ruthenium solute at the Σ7 CSL symmetric tilt boundary (321)[-111] in fcc copper, solute concentration at the boundary of 1 atom/0.96 nm² by r2SCAN (remark: not checked against measurements) → free surface segregation energy E_seg (bulk Cu substitutional reference, most stable site on either fracture surface, exothermic negative) -0.04 eV
Sb at the coincidence-type interphase boundary between (111)-oriented Cu and (0001)-oriented, Ta-terminated trigonal Ta2N, area per solute 0.72 nm², supercell with 13:9 surface cells, rotation angle 13.9°, in-plane strains in Ta2N of -1.2% and -1.2% by r2SCAN (remark: not checked against measurements; an idealized interface, with no sites tried inside the Ta2N; the conductor would break within itself first) → free-surface segregation energy, solute on the Ta2N fracture surface, referenced to a substitutional site in bulk copper (negative if bound) -2.85 eV